Calculations on Ba₂ScTaO₆ (I4/mmm) (in the Ba₂YTaO₆ lattice) with r2SCAN yield a min. optical phonon freq. at Γ (imag. as negative) of 76.09 cm-1.

With rVV10, we obtain for Y₂Cl₂I₃Br (P1) (remark: without LO-TO splitting) an ω_max(Γ) of 249 cm-1.

With PBEsol+D3(BJ)-ATM, we obtain for MgHfIrIn (F-43m) (remark: without LO-TO splitting) an ω_max(Γ) of 301 cm-1.

With vdW-DF3-opt2, we obtain for Sr2SI2 (R-3m) a B_0 of 20 GPa.